1. Cu self-diffusion along the Σ3 (112)[1-10] symmetric tilt grain boundary in fcc Cu: DFT-r2SCAN (remark: this method missed its lab check) formation energy of the Cu vacancy 0.79 eV, formation energy of the Cu self-interstitial 1.27 eV